Q: What does r2SCAN+D3(BJ)-ATM give for the (010) surface of CuP4 (space group P2_1/c, No. 14) (film thickness 7.3 Å)?
A: The mean density of states in a window of roughly ±0.2 eV centred on E_F is 0.315 states/eV per atom.

Q: What does r2SCAN give for the (001) surface of Y4CTe2 (space group C2/m) (7.3 Å film)?
A: The work function is 2.7 eV.

Task: estimate the HSE06 result for the (11-20) surface of Al2PSb (space group R3m, No. 160) (film thickness 4.1 Å).
Answer: nearest-neighbor distance averaged over all atoms 2.411 Å, slab thickness d between the centres of the outermost atoms 2.992 Å and shortest interatomic distance 2.286 Å

Q: What does MACE-MPA-0+D3(BJ) (machine-learned potential) give for Ca6S2OCl6 (space group P-31m, No. 162)?
A: The atomic volume is 24 Å³ per atom.

Q: What does BEEF-vdW give for the (100) surface of ZrPd2Cu (space group I4/mmm, No. 139) (film thickness 7.9 Å) (remark: doubtful: it includes the strain energy of another functional's geometry)?
A: The surface energy per unit area is 1.8 J/m².

Q: What does LDA give for the (0001) surface of Mg4PdZn2 (space group R-3m, No. 166) (film thickness 21.6 Å)?
A: The work function is 3.6 eV.

Task: estimate the r2SCAN result for Zr4AuAg (space group P4/mmm, No. 123).
Answer: E_form -0.3 eV per atom

Q: What does r2SCAN give for Zn2In3 (space group P4/mbm, No. 127)?
A: The E_form is 0.1 eV per atom.

Task: estimate the SCAN result for the (100) surface of Li2SrAsH (space group Cmcm, No. 63) (film thickness 8.4 Å) (remark: doubtful: it includes the strain energy of another functional's geometry).
Answer: surface energy per unit area 0.7 J/m²

Task: estimate the SCAN result for NaLi3Mn2Br4Cl4 (space group Pm, No. 6) (remark: doubtful: it includes the strain energy of another functional's geometry).
Answer: mixing enthalpy with respect to Pmm2 Li2MnBr2Cl2 and Pmm2 Na2MnBr2Cl2 -1.067 meV/atom

Q: What does r2SCAN give for the (111) surface of L12 Cu3Zn (film thickness 6.3 Å)?
A: The calculated bandgap energy is 0.0 eV.

Task: estimate the PBEsol+DMFT result for NaCrF6 (space group R-3, No. 148).
Answer: long-time d-shell moment in the paramagnet (maximum over sites) 1.014 Bohr magnetons and largest unscreened (instantaneous) d-shell local moment 1.667 Bohr magnetons